First-principles data

At the SCAN+rVV10 level, Hg replacing Ga (Hg$_{Ga}$) in GaBP$_{2}$ (space group Pmc2$_{1}$) (on 1 of 8 sublattice sites) (remark: doubtful: it includes the strain energy of another functional's geometry) shows an energy of substitution of 1.77 eV. According to DFT-HSE06, Ca replacing La (Ca$_{La}$) in GaAgLa$_{4}$ (space group P4/mcc) (on 1 of 16 sublattice sites) has an energy of substitution of 0.03 eV. At the r2SCAN+SOC level, Pd replacing Rh (Pd$_{Rh}$) (site 1 of 3) in Rh$_{3}$Ir$_{3}$Sc$_{2}$B$_{4}$ (space group P2/m) (on 1 of 6 sublattice sites) (remark: doubtful: it includes the strain energy of another functional's geometry) shows an energy of substitution of 0.63 eV. At the DFT-HSE06 level, W replacing Mo (W$_{Mo}$) (site 2 of 4) in Mo$_{7}$Ta (space group R-3m) (on 1 of 28 sublattice sites) shows an energy of substitution of 0.02 eV.